Relaxed structures from a DFT study of an adatom of Fe on free-standing monolayer 2H-MoSe2

They can include metastable forms and reference structures, such as a clean host or a free molecule. Learned potentials proposed many of the starting structures, and made any amorphous part.

A slab (FeMo36Se72, net moment 2 μB), relaxed in HSE06:
109
Lattice="19.6876 0 0 -9.8438 17.05 0 0 0 19" pbc="T T F"
Se 0.007 1.898 7.147
Se 3.282 1.895 7.137
Se 6.563 1.895 7.128
Se 9.843 1.895 7.137
Se 13.118 1.898 7.147
Se -1.639 4.732 7.146
Se 1.641 4.736 7.137
Se 4.922 4.736 7.127
Se 8.203 4.736 7.127
Se 11.484 4.736 7.137
Se 14.764 4.732 7.146
Se -3.281 7.574 7.134
Se -0.001 7.579 7.129
Se 3.282 7.578 7.128
Se 6.563 7.578 7.127
Se 9.844 7.578 7.128
Se 13.126 7.579 7.129
Se -4.922 10.419 7.128
Se -1.641 10.419 7.128
Se 1.639 10.419 7.129
Se 4.923 10.419 7.137
Se 8.203 10.419 7.137
Se 11.486 10.419 7.129
Se -6.565 13.262 7.134
Se -3.281 13.261 7.128
Se 0.003 13.262 7.134
Se 3.285 13.261 7.146
Se 6.563 13.255 7.147
Se 9.84 13.261 7.146
Se -8.204 16.106 7.145
Se -4.921 16.101 7.129
Se -1.642 16.101 7.129
Se 1.641 16.106 7.145
Se 16.406 1.884 7.19
Se 4.927 16.107 7.188
Se 8.198 16.107 7.188
Mo 0.033 0.027 8.81
Mo 6.563 0 8.779
Mo 13.092 0.027 8.81
Mo 1.647 2.845 8.794
Mo 4.926 2.844 8.78
Mo 8.199 2.844 8.78
Mo 11.478 2.845 8.794
Mo -1.6 2.854 8.81
Mo 14.725 2.854 8.81
Mo -3.281 5.687 8.794
Mo 0.003 5.693 8.786
Mo 3.285 5.686 8.78
Mo 6.563 5.683 8.777
Mo 9.84 5.686 8.78
Mo 13.122 5.693 8.786
Mo -4.922 8.527 8.78
Mo -1.64 8.527 8.78
Mo 1.641 8.525 8.779
Mo 4.922 8.521 8.78
Mo 8.203 8.521 8.78
Mo 11.485 8.525 8.779
Mo -6.56 11.365 8.78
Mo -3.281 11.366 8.778
Mo -0.002 11.365 8.78
Mo 3.274 11.359 8.786
Mo 6.563 11.36 8.794
Mo 9.851 11.359 8.786
Mo -8.199 14.206 8.794
Mo -4.92 14.207 8.78
Mo -1.643 14.207 8.78
Mo 1.637 14.206 8.794
Mo 4.929 14.169 8.81
Mo 8.196 14.169 8.81
Mo -6.552 17.047 8.786
Mo -0.011 17.047 8.786
Mo 6.563 17.045 8.844
Se 3.296 1.896 10.434
Se 6.563 1.894 10.429
Se 9.829 1.896 10.435
Se 1.649 4.747 10.434
Se 4.925 4.738 10.429
Se 8.2 4.738 10.429
Se 11.476 4.748 10.434
Se -1.629 4.76 10.445
Se 14.754 4.76 10.445
Se -3.281 7.587 10.434
Se 0.002 7.586 10.432
Se 3.282 7.578 10.429
Se 6.563 7.574 10.429
Se 9.844 7.578 10.429
Se 13.123 7.586 10.432
Se -4.92 10.42 10.43
Se -1.643 10.42 10.43
Se 1.634 10.413 10.432
Se 4.916 10.407 10.435
Se 8.209 10.407 10.435
Se 11.491 10.413 10.432
Se 3.265 13.238 10.445
Se 9.86 13.238 10.445
Se -6.554 13.256 10.434
Se -3.281 13.258 10.43
Se -0.009 13.256 10.434
Se -8.175 16.1 10.445
Se -4.913 16.1 10.432
Se -1.649 16.1 10.432
Se 1.612 16.1 10.445
Se 0.029 1.911 10.464
Se 13.096 1.911 10.464
Se 16.406 1.966 10.474
Se 6.563 13.23 10.463
Se 4.858 16.067 10.473
Se 8.267 16.067 10.473
Fe 6.562 17.047 11.873

A slab (FeMo36Se72, charge -1, net moment 5 μB), relaxed in HSE06:
109
Lattice="19.6876 0 0 -9.8438 17.05 0 0 0 19" pbc="T T F"
Se 0 1.888 7.097
Se 3.284 1.895 7.077
Se 6.564 1.894 7.066
Se 9.845 1.895 7.062
Se 13.125 1.894 7.065
Se 16.406 1.895 7.077
Se -1.642 4.731 7.073
Se 1.643 4.731 7.074
Se 4.922 4.736 7.065
Se 8.203 4.735 7.06
Se 11.485 4.736 7.06
Se 14.766 4.737 7.065
Se -3.28 7.578 7.063
Se -0.001 7.575 7.068
Se 3.28 7.577 7.063
Se 6.563 7.577 7.062
Se 9.844 7.578 7.06
Se 13.125 7.578 7.062
Se -4.922 10.421 7.064
Se -1.641 10.42 7.064
Se 1.641 10.419 7.063
Se 4.921 10.42 7.063
Se 8.202 10.418 7.065
Se 11.485 10.419 7.065
Se -6.567 13.262 7.075
Se -3.284 13.263 7.069
Se 0 13.262 7.064
Se 3.284 13.262 7.068
Se 6.568 13.262 7.073
Se 9.844 13.259 7.077
Se -8.207 16.106 7.098
Se -4.925 16.106 7.074
Se -1.641 16.102 7.064
Se 1.642 16.102 7.063
Se 4.926 16.107 7.074
Se 8.209 16.105 7.097
Mo 0 0 8.747
Mo 3.295 0.011 8.731
Mo 6.569 0 8.715
Mo 9.845 -0.001 8.71
Mo 13.12 0 8.715
Mo 16.395 0.011 8.73
Mo 1.657 2.847 8.73
Mo 4.931 2.846 8.717
Mo 8.205 2.843 8.71
Mo 11.484 2.844 8.709
Mo 14.758 2.846 8.716
Mo 18.032 2.848 8.73
Mo -3.284 5.689 8.714
Mo 0 5.683 8.719
Mo 3.285 5.688 8.714
Mo 6.565 5.683 8.709
Mo 9.844 5.683 8.707
Mo 13.123 5.684 8.709
Mo -4.921 8.526 8.71
Mo -1.642 8.527 8.712
Mo 1.642 8.526 8.712
Mo 4.92 8.525 8.71
Mo 8.204 8.522 8.709
Mo 11.483 8.523 8.71
Mo -6.56 11.361 8.715
Mo -3.281 11.365 8.713
Mo 0 11.367 8.711
Mo 3.281 11.365 8.712
Mo 6.559 11.361 8.714
Mo 9.844 11.356 8.717
Mo -4.923 14.209 8.721
Mo -1.639 14.209 8.713
Mo 1.639 14.209 8.712
Mo 4.923 14.208 8.72
Mo 8.206 14.191 8.73
Mo 11.481 14.192 8.731
Se 0 1.934 10.397
Se 3.299 1.904 10.381
Se 6.572 1.897 10.361
Se 9.845 1.896 10.357
Se 13.117 1.896 10.361
Se 16.39 1.905 10.38
Se 4.928 4.743 10.361
Se 8.205 4.737 10.357
Se 11.483 4.737 10.357
Se 14.76 4.743 10.361
Se -1.649 4.751 10.369
Se 1.649 4.751 10.369
Se -3.282 7.582 10.36
Se 0 7.583 10.361
Se 3.282 7.581 10.36
Se 6.564 7.576 10.356
Se 9.843 7.575 10.357
Se 13.124 7.577 10.357
Se -4.919 10.416 10.361
Se -1.64 10.42 10.36
Se 1.64 10.42 10.359
Se 4.918 10.416 10.36
Se 8.2 10.41 10.361
Se 11.487 10.41 10.362
Se -6.554 13.246 10.37
Se 6.554 13.246 10.369
Se 9.843 13.241 10.381
Se -3.277 13.259 10.362
Se 0 13.261 10.36
Se 3.277 13.258 10.361
Se -8.168 16.083 10.398
Se -4.905 16.103 10.37
Se -1.636 16.102 10.361
Se 1.638 16.102 10.361
Se 4.906 16.103 10.369
Se 8.169 16.082 10.397
Fe 0 0 11.94

A slab (FeMo36Se72, charge -2, net moment 4 μB), relaxed in HSE06:
109
Lattice="19.6876 0 0 -9.8438 17.05 0 0 0 19" pbc="T T F"
Se -0.002 1.906 6.606
Se 3.283 1.894 6.645
Se 13.124 1.894 6.645
Se 16.409 1.906 6.606
Se -1.64 4.736 6.647
Se -6.549 13.255 6.644
Se 3.269 13.255 6.644
Se 6.558 13.274 6.616
Se 9.849 13.274 6.616
Se -8.163 16.086 6.587
Se -4.909 16.098 6.647
Se 1.628 16.098 6.647
Se 4.882 16.086 6.587
Se 8.203 16.115 6.585
Se 6.565 1.895 6.66
Se 9.842 1.895 6.66
Se 1.64 4.739 6.65
Se 4.922 4.741 6.663
Se 8.203 4.743 6.667
Se 11.485 4.741 6.663
Se 14.766 4.739 6.65
Se -3.28 7.579 6.659
Se 0 7.579 6.659
Se 3.282 7.582 6.665
Se 6.563 7.589 6.666
Se 9.844 7.589 6.666
Se 13.125 7.582 6.665
Se -4.917 10.416 6.659
Se -1.64 10.416 6.661
Se 1.637 10.416 6.659
Se 4.922 10.429 6.657
Se 8.203 10.437 6.658
Se 11.485 10.429 6.657
Se -3.275 13.255 6.655
Se -0.006 13.255 6.655
Se -1.64 16.1 6.66
Mo 8.203 14.258 8.243
Mo -9.807 17.014 8.204
Mo 6.526 17.014 8.204
Mo 1.631 2.833 8.278
Mo 4.92 2.84 8.302
Mo 8.203 2.843 8.311
Mo 11.486 2.84 8.302
Mo 14.776 2.833 8.278
Mo 18.047 2.828 8.276
Mo -3.279 5.681 8.301
Mo -0.002 5.681 8.301
Mo 3.277 5.683 8.309
Mo 6.561 5.691 8.314
Mo 9.845 5.691 8.314
Mo 13.13 5.683 8.309
Mo -4.918 8.526 8.311
Mo -1.64 8.523 8.31
Mo 1.637 8.526 8.311
Mo 4.922 8.537 8.312
Mo 8.203 8.542 8.311
Mo 11.485 8.537 8.312
Mo -6.557 11.369 8.302
Mo -3.279 11.365 8.309
Mo -0.002 11.365 8.309
Mo 3.276 11.369 8.302
Mo 6.562 11.396 8.292
Mo 9.845 11.396 8.292
Mo -8.193 14.223 8.273
Mo -4.915 14.205 8.298
Mo -1.64 14.204 8.307
Mo 1.634 14.205 8.298
Mo 4.913 14.223 8.273
Mo -6.565 17.037 8.279
Mo -3.281 17.048 8.306
Mo 0 17.048 8.306
Mo 3.284 17.037 8.279
Se -0.025 1.817 9.91
Se 16.432 1.816 9.91
Se 3.262 1.88 9.933
Se 13.145 1.88 9.932
Se -1.64 4.709 9.939
Se 1.628 4.712 9.946
Se 14.779 4.712 9.946
Se 8.203 10.459 9.946
Se -6.572 13.273 9.939
Se 3.291 13.273 9.939
Se 6.585 13.34 9.928
Se 9.821 13.34 9.928
Se -8.251 16.097 9.933
Se -4.938 16.101 9.946
Se 1.657 16.101 9.946
Se 4.97 16.097 9.933
Se 6.556 1.892 9.955
Se 9.85 1.892 9.955
Se 4.916 4.733 9.956
Se 8.203 4.74 9.96
Se 11.491 4.733 9.956
Se -3.279 7.569 9.957
Se -0.001 7.569 9.957
Se 3.28 7.58 9.958
Se 6.563 7.592 9.96
Se 9.843 7.592 9.96
Se 13.126 7.58 9.958
Se -4.923 10.422 9.958
Se -1.64 10.417 9.959
Se 1.642 10.422 9.958
Se 4.931 10.448 9.952
Se 11.476 10.448 9.952
Se -3.284 13.261 9.956
Se 0.003 13.261 9.956
Se -1.64 16.101 9.956
Fe 8.203 16.163 10.186
Se 8.204 16.1 12.415

A slab (FeMo36Se72, charge -2, net moment 2 μB), relaxed in HSE06:
109
Lattice="19.6876 0 0 -9.8438 17.05 0 0 0 19" pbc="T T F"
Se -0.016 1.875 7.101
Se 3.272 1.889 7.082
Se 6.556 1.894 7.077
Se 9.836 1.904 7.084
Se 16.377 1.859 7.14
Se 13.099 1.954 7.053
Se -1.65 4.717 7.091
Se 1.631 4.727 7.083
Se 4.915 4.737 7.076
Se 8.199 4.743 7.074
Se 14.763 4.747 7.083
Se 11.479 4.761 7.078
Se -3.279 7.576 7.081
Se -0.002 7.574 7.079
Se 3.28 7.581 7.077
Se 6.563 7.583 7.075
Se 9.849 7.587 7.073
Se 13.131 7.587 7.075
Se -4.916 10.419 7.077
Se -1.639 10.417 7.078
Se 1.646 10.427 7.081
Se 4.935 10.43 7.087
Se 8.221 10.414 7.08
Se 11.499 10.419 7.076
Se 6.616 13.238 7.059
Se -6.555 13.257 7.08
Se -3.282 13.257 7.078
Se -0.008 13.257 7.076
Se 3.293 13.285 7.11
Se 9.862 13.252 7.096
Se -8.201 16.096 7.095
Se -4.923 16.097 7.079
Se -1.647 16.1 7.079
Se 1.622 16.103 7.086
Se 8.229 16.075 7.08
Se 4.897 16.115 7.18
Mo 9.823 0.002 8.731
Mo 13.007 0.141 8.745
Mo 1.637 2.834 8.734
Mo 4.915 2.842 8.725
Mo 8.19 2.851 8.723
Mo 11.473 2.878 8.731
Mo 14.695 2.876 8.742
Mo -3.283 5.689 8.736
Mo -0.004 5.681 8.731
Mo 3.276 5.684 8.724
Mo 6.558 5.687 8.722
Mo 9.837 5.701 8.723
Mo 13.126 5.707 8.729
Mo -4.918 8.53 8.728
Mo -1.641 8.525 8.728
Mo 1.639 8.526 8.725
Mo 4.925 8.526 8.725
Mo 8.211 8.522 8.725
Mo 11.492 8.53 8.726
Mo 9.866 11.349 8.733
Mo -6.552 11.364 8.73
Mo -3.279 11.363 8.728
Mo -0.006 11.367 8.729
Mo 3.286 11.363 8.732
Mo 6.597 11.36 8.735
Mo -8.182 14.198 8.74
Mo -4.919 14.202 8.73
Mo -1.648 14.198 8.729
Mo 1.598 14.207 8.74
Mo -6.554 17.046 8.733
Mo -3.289 17.048 8.726
Mo -1.639 2.839 8.752
Mo 5.025 14.11 8.753
Mo 8.221 14.184 8.75
Mo 6.669 16.991 8.774
Mo 9.851 17.03 8.754
Se 0 1.889 10.4
Se 3.282 1.894 10.379
Se 6.557 1.896 10.372
Se 9.827 1.908 10.372
Se 16.379 1.913 10.409
Se 13.082 1.966 10.434
Se -1.643 4.741 10.388
Se 1.638 4.734 10.376
Se 4.918 4.738 10.37
Se 8.197 4.744 10.37
Se 11.472 4.767 10.377
Se 14.756 4.764 10.389
Se -3.279 7.584 10.38
Se 0.001 7.579 10.375
Se 3.281 7.58 10.372
Se 6.563 7.579 10.372
Se 9.848 7.584 10.377
Se 13.129 7.59 10.38
Se -4.914 10.418 10.38
Se -1.64 10.416 10.378
Se 1.643 10.422 10.375
Se 4.932 10.419 10.375
Se 8.223 10.403 10.383
Se 11.501 10.413 10.383
Se 6.616 13.218 10.442
Se 9.875 13.236 10.388
Se -6.547 13.252 10.386
Se -3.282 13.255 10.38
Se -0.018 13.252 10.389
Se 3.28 13.265 10.373
Se -8.177 16.091 10.391
Se -4.917 16.098 10.379
Se -1.652 16.101 10.377
Se 1.603 16.103 10.393
Se 4.857 16.086 10.362
Se 8.266 16.052 10.472
Fe 6.535 17.028 11.947

A slab (FeMo36Se72, charge -1, net moment 1 μB), relaxed in HSE06:
109
Lattice="19.6876 0 0 -9.8438 17.05 0 0 0 19" pbc="T T F"
Se 13.101 1.953 7.147
Se -0.009 1.885 7.186
Se 3.275 1.892 7.171
Se 6.56 1.896 7.163
Se 9.841 1.906 7.175
Se 16.38 1.87 7.231
Se -1.646 4.723 7.181
Se 1.636 4.729 7.171
Se 4.919 4.736 7.162
Se 8.201 4.742 7.162
Se 14.762 4.745 7.178
Se 11.479 4.758 7.169
Se -3.279 7.576 7.167
Se -0.001 7.575 7.164
Se 3.282 7.579 7.164
Se 6.565 7.579 7.162
Se 9.849 7.583 7.16
Se 13.13 7.586 7.161
Se -4.917 10.419 7.161
Se -1.639 10.417 7.163
Se 1.644 10.423 7.167
Se 4.935 10.422 7.176
Se 8.219 10.41 7.17
Se 11.497 10.417 7.161
Se 6.61 13.228 7.151
Se -6.558 13.259 7.166
Se -3.281 13.259 7.162
Se -0.007 13.257 7.162
Se 3.287 13.272 7.198
Se 9.858 13.251 7.182
Se -8.202 16.099 7.179
Se -4.921 16.1 7.163
Se -1.642 16.102 7.166
Se 1.632 16.104 7.188
Se 8.203 16.085 7.211
Se 4.888 16.097 7.268
Mo 0.025 0.002 8.845
Mo 6.558 -0.001 8.812
Mo 9.824 0.007 8.821
Mo 13.032 0.147 8.842
Mo -1.622 2.845 8.845
Mo 1.639 2.838 8.827
Mo 4.92 2.843 8.812
Mo 8.194 2.851 8.813
Mo 11.478 2.877 8.828
Mo 14.698 2.873 8.84
Mo -3.281 5.692 8.827
Mo -0.001 5.686 8.819
Mo 3.28 5.684 8.812
Mo 6.56 5.685 8.81
Mo 9.838 5.699 8.814
Mo 13.123 5.708 8.82
Mo -4.918 8.53 8.814
Mo -1.641 8.525 8.814
Mo 1.64 8.523 8.812
Mo 4.927 8.52 8.814
Mo 8.212 8.517 8.814
Mo 11.492 8.528 8.813
Mo 9.867 11.349 8.821
Mo -6.553 11.364 8.814
Mo -3.28 11.365 8.812
Mo -0.007 11.366 8.815
Mo 3.283 11.353 8.821
Mo 6.593 11.354 8.83
Mo 5.019 14.089 8.848
Mo -8.187 14.201 8.827
Mo -4.919 14.205 8.814
Mo -1.646 14.2 8.815
Mo 1.6 14.196 8.831
Mo 8.215 14.156 8.846
Mo -6.554 17.045 8.819
Mo 6.604 17.023 8.873
Se 0.013 1.897 10.491
Se 3.289 1.893 10.467
Se 6.559 1.896 10.46
Se 9.827 1.908 10.465
Se 13.082 1.967 10.533
Se 16.388 1.952 10.5
Se 1.643 4.741 10.466
Se 4.921 4.738 10.46
Se 8.198 4.743 10.461
Se -1.635 4.752 10.476
Se 11.472 4.771 10.47
Se 14.754 4.771 10.478
Se -3.279 7.588 10.468
Se 0.002 7.582 10.463
Se 3.281 7.578 10.46
Se 6.565 7.575 10.462
Se 9.849 7.583 10.465
Se 13.129 7.593 10.468
Se -4.915 10.42 10.464
Se -1.642 10.417 10.463
Se 1.639 10.415 10.464
Se 4.928 10.408 10.466
Se 8.227 10.396 10.472
Se 11.503 10.411 10.469
Se -0.021 13.249 10.478
Se 3.269 13.245 10.466
Se 6.614 13.204 10.534
Se 9.878 13.229 10.479
Se -6.546 13.253 10.469
Se -3.282 13.257 10.464
Se 4.817 16.049 10.469
Se 8.269 16.05 10.51
Se -8.172 16.095 10.479
Se -4.913 16.099 10.465
Se -1.651 16.101 10.465
Se 1.603 16.103 10.475
Fe 6.531 17.012 11.853

A slab (FeMo36Se72, charge +1, net moment 3 μB), relaxed in rev-vdW-DF2:
109
Lattice="19.8217 0 0 -9.9108 17.1661 0 0 0 19" pbc="T T F"
Se 0 1.91 7.215
Se 3.306 1.909 7.186
Se 6.606 1.91 7.172
Se 9.911 1.91 7.164
Se 13.215 1.91 7.172
Se 16.515 1.909 7.186
Se -1.655 4.765 7.182
Se 1.655 4.765 7.183
Se 4.957 4.766 7.172
Se 8.26 4.769 7.162
Se 11.562 4.769 7.162
Se 14.864 4.766 7.172
Se -3.305 7.628 7.166
Se 0 7.623 7.172
Se 3.305 7.628 7.166
Se 6.609 7.628 7.164
Se 9.911 7.629 7.162
Se 13.213 7.628 7.164
Se -4.957 10.49 7.166
Se -1.653 10.49 7.165
Se 1.653 10.49 7.166
Se 4.957 10.49 7.166
Se 8.262 10.49 7.172
Se 11.56 10.49 7.172
Se 9.911 13.348 7.186
Se -6.612 13.35 7.182
Se -3.309 13.355 7.171
Se 0 13.353 7.165
Se 3.309 13.355 7.172
Se 6.612 13.35 7.182
Se -8.257 16.211 7.214
Se -4.957 16.217 7.182
Se -1.652 16.214 7.166
Se 1.652 16.214 7.166
Se 4.957 16.217 7.182
Se 8.257 16.211 7.214
Mo 6.615 0.003 8.846
Mo 9.911 0.003 8.838
Mo 13.207 0.003 8.846
Mo 8.262 2.864 8.839
Mo 11.56 2.864 8.839
Mo 3.31 5.727 8.847
Mo 6.611 5.723 8.839
Mo 9.911 5.722 8.836
Mo 13.21 5.723 8.839
Mo 16.511 5.727 8.846
Mo -1.654 8.582 8.84
Mo 1.654 8.582 8.84
Mo 4.958 8.582 8.838
Mo 8.261 8.579 8.839
Mo 11.561 8.579 8.839
Mo 14.864 8.582 8.838
Mo -3.305 11.443 8.84
Mo 0 11.444 8.838
Mo 3.305 11.443 8.84
Mo 6.606 11.436 8.846
Mo 13.216 11.436 8.846
Mo -1.651 14.307 8.84
Mo 1.651 14.307 8.84
Mo 0 0 8.871
Mo 3.321 0.015 8.872
Mo 16.5 0.015 8.872
Mo 1.674 2.869 8.872
Mo 4.961 2.864 8.855
Mo 14.861 2.864 8.855
Mo 18.148 2.869 8.872
Mo 0 5.719 8.853
Mo 9.911 11.438 8.855
Mo -4.958 14.306 8.853
Mo 4.958 14.306 8.853
Mo 8.263 14.282 8.872
Mo 11.559 14.282 8.872
Se 3.326 1.92 10.543
Se 6.622 1.911 10.52
Se 9.911 1.91 10.512
Se 13.2 1.911 10.52
Se 16.496 1.92 10.543
Se 0 1.966 10.545
Se -1.666 4.794 10.529
Se 1.666 4.793 10.53
Se 4.966 4.779 10.52
Se 8.263 4.771 10.512
Se 11.559 4.771 10.512
Se 14.856 4.779 10.52
Se -3.308 7.637 10.515
Se 0 7.636 10.517
Se 3.308 7.637 10.516
Se 6.609 7.628 10.512
Se 9.911 7.625 10.512
Se 13.213 7.628 10.512
Se -4.951 10.483 10.515
Se -1.651 10.491 10.512
Se 1.651 10.491 10.512
Se 4.951 10.483 10.516
Se 8.255 10.476 10.52
Se 11.567 10.476 10.52
Se -6.592 13.327 10.529
Se -3.298 13.348 10.516
Se 3.298 13.348 10.516
Se 6.593 13.327 10.529
Se 9.911 13.326 10.543
Se 0 13.35 10.512
Se -8.208 16.183 10.545
Se -4.927 16.212 10.529
Se -1.643 16.212 10.515
Se 1.643 16.212 10.515
Se 4.927 16.212 10.529
Se 8.208 16.183 10.545
Fe 0 0 11.838

A slab (FeMo36Se72, net moment 2 μB), relaxed in rev-vdW-DF2:
109
Lattice="19.8217 0 0 -9.9108 17.1661 0 0 0 19" pbc="T T F"
Se -0.004 1.905 7.345
Se 3.297 1.909 7.317
Se 6.607 1.908 7.304
Se 9.918 1.909 7.317
Se 13.218 1.905 7.344
Se -1.654 4.754 7.331
Se 1.65 4.761 7.317
Se 4.955 4.767 7.305
Se 8.26 4.767 7.304
Se 11.565 4.761 7.317
Se 14.869 4.754 7.331
Se -3.304 7.62 7.311
Se -0.001 7.626 7.304
Se 3.305 7.628 7.304
Se 6.607 7.63 7.304
Se 9.91 7.628 7.305
Se 13.215 7.626 7.304
Se -4.956 10.489 7.302
Se -1.651 10.489 7.302
Se 1.654 10.491 7.304
Se 4.96 10.495 7.317
Se 8.254 10.495 7.316
Se 11.561 10.491 7.304
Se -6.615 13.355 7.311
Se -3.304 13.352 7.302
Se 0.008 13.355 7.311
Se 3.314 13.36 7.331
Se 6.608 13.355 7.344
Se 9.9 13.36 7.331
Se -8.272 16.216 7.331
Se -4.958 16.213 7.304
Se -1.649 16.213 7.304
Se 1.665 16.217 7.331
Se 16.518 1.872 7.418
Se 4.986 16.229 7.418
Se 8.229 16.229 7.418
Mo 0.021 0.02 9.028
Mo 3.313 -0.001 8.986
Mo 6.607 -0.001 8.976
Mo 9.901 -0.001 8.986
Mo 13.193 0.021 9.028
Mo -1.623 2.868 9.029
Mo 1.656 2.863 9.004
Mo 4.958 2.862 8.98
Mo 8.257 2.862 8.98
Mo 11.559 2.863 9.004
Mo 14.837 2.868 9.029
Mo -3.304 5.723 8.998
Mo 0.004 5.73 8.986
Mo 3.306 5.723 8.98
Mo 6.607 5.721 8.976
Mo 9.908 5.722 8.98
Mo 13.21 5.73 8.986
Mo -4.956 8.584 8.977
Mo -1.651 8.584 8.977
Mo 1.651 8.583 8.975
Mo 4.956 8.58 8.979
Mo 8.259 8.58 8.979
Mo 11.563 8.583 8.976
Mo -6.606 11.442 8.977
Mo -3.304 11.444 8.973
Mo -0.001 11.442 8.977
Mo 3.298 11.436 8.986
Mo 6.607 11.44 9.004
Mo 9.916 11.435 8.986
Mo -8.257 14.304 8.998
Mo -4.954 14.304 8.977
Mo -1.654 14.304 8.977
Mo 1.65 14.304 8.998
Mo 4.963 14.275 9.028
Mo 8.251 14.276 9.029
Mo 16.518 0 9.119
Se 6.607 1.906 10.65
Se 3.303 7.629 10.65
Se 9.912 7.629 10.65
Se -4.953 10.491 10.648
Se -1.654 10.491 10.648
Se -3.304 13.348 10.648
Se 0.022 1.919 10.703
Se 3.319 1.908 10.661
Se 9.896 1.908 10.661
Se 13.193 1.919 10.704
Se -1.635 4.802 10.675
Se 1.66 4.781 10.661
Se 4.958 4.77 10.651
Se 8.256 4.77 10.651
Se 11.554 4.781 10.661
Se 14.849 4.802 10.674
Se -3.304 7.641 10.655
Se 0.002 7.64 10.653
Se 6.607 7.625 10.651
Se 13.212 7.64 10.653
Se 1.643 10.482 10.653
Se 4.949 10.476 10.661
Se 8.266 10.476 10.661
Se 11.571 10.483 10.653
Se -6.597 13.345 10.655
Se -0.01 13.345 10.655
Se 3.282 13.319 10.675
Se 6.607 13.326 10.703
Se 9.932 13.319 10.674
Se -8.221 16.209 10.675
Se -4.945 16.208 10.653
Se -1.662 16.208 10.653
Se 1.614 16.21 10.674
Se 16.518 2.078 10.821
Se 4.807 16.126 10.82
Se 8.408 16.126 10.821
Fe 16.518 -0.001 11.698

A slab (FeMo36Se72, charge -1, net moment 5 μB), relaxed in rev-vdW-DF2:
109
Lattice="19.8217 0 0 -9.9108 17.1661 0 0 0 19" pbc="T T F"
Se 0.009 1.936 7.076
Se 3.304 1.906 7.11
Se 6.61 1.907 7.113
Se 9.909 1.907 7.113
Se 13.214 1.906 7.11
Se 16.51 1.936 7.076
Se -1.652 4.758 7.133
Se 1.658 4.776 7.118
Se 4.958 4.779 7.12
Se 8.259 4.779 7.123
Se 11.561 4.779 7.12
Se 14.86 4.776 7.118
Se -3.305 7.629 7.13
Se 0.001 7.629 7.13
Se 3.309 7.642 7.134
Se 6.611 7.649 7.14
Se 9.908 7.649 7.14
Se 13.209 7.642 7.134
Se -4.959 10.49 7.139
Se -1.652 10.484 7.132
Se 1.656 10.49 7.14
Se -6.616 13.343 7.145
Se -3.303 13.34 7.126
Se 0 13.34 7.126
Se 3.313 13.343 7.145
Se -8.214 16.164 7.078
Se -4.941 16.198 7.114
Se -1.652 16.204 7.118
Se 1.637 16.198 7.114
Se 4.911 16.164 7.079
Se 4.969 10.516 7.155
Se 8.259 10.521 7.167
Se 11.55 10.516 7.154
Se 8.259 16.203 7.194
Se 6.68 13.419 7.266
Se 9.838 13.419 7.266
Mo 0.084 0.032 8.711
Mo 16.435 0.032 8.712
Mo 18.17 2.839 8.789
Mo 1.649 2.866 8.776
Mo 4.959 2.864 8.782
Mo 8.259 2.863 8.786
Mo 11.559 2.864 8.782
Mo 14.869 2.865 8.776
Mo 0.003 5.719 8.797
Mo 3.306 5.725 8.797
Mo 6.607 5.728 8.798
Mo 9.911 5.728 8.798
Mo 13.213 5.725 8.797
Mo 16.515 5.719 8.797
Mo -4.953 8.58 8.807
Mo -1.652 8.577 8.804
Mo 1.649 8.58 8.807
Mo 4.955 8.592 8.814
Mo 8.259 8.594 8.821
Mo 11.564 8.592 8.814
Mo -6.6 11.443 8.822
Mo -3.3 11.438 8.805
Mo -0.003 11.438 8.805
Mo 3.296 11.443 8.822
Mo -8.233 14.316 8.838
Mo -4.946 14.298 8.8
Mo -1.652 14.298 8.795
Mo 1.642 14.298 8.8
Mo 4.929 14.316 8.838
Mo -6.597 17.154 8.773
Mo -3.3 17.164 8.788
Mo -0.003 17.163 8.788
Mo 3.293 17.154 8.773
Mo 6.604 11.443 8.85
Mo 9.915 11.443 8.85
Mo 8.259 14.43 9.035
Se 3.307 1.901 10.442
Se 13.211 1.901 10.442
Se 0.006 1.89 10.497
Se 6.607 1.907 10.456
Se 9.911 1.907 10.456
Se 16.512 1.891 10.497
Se -1.652 4.751 10.459
Se 1.654 4.761 10.464
Se 4.956 4.763 10.464
Se 8.259 4.766 10.465
Se 11.562 4.763 10.464
Se 14.865 4.761 10.464
Se -3.302 7.619 10.476
Se -0.002 7.619 10.476
Se 3.302 7.625 10.477
Se 6.605 7.627 10.481
Se 9.913 7.627 10.481
Se 13.216 7.625 10.477
Se -4.945 10.484 10.485
Se -1.652 10.483 10.478
Se 1.641 10.484 10.485
Se 4.938 10.485 10.504
Se 8.259 10.489 10.517
Se 11.58 10.485 10.504
Se -3.297 13.35 10.473
Se -0.007 13.35 10.473
Se 6.538 13.335 10.548
Se 9.981 13.335 10.548
Se -6.579 13.353 10.496
Se 3.275 13.353 10.496
Se -8.266 16.235 10.464
Se -4.955 16.215 10.461
Se -1.652 16.212 10.461
Se 1.651 16.215 10.461
Se 4.963 16.235 10.464
Fe 8.259 17.153 10.589
Se 8.26 15.402 11.924
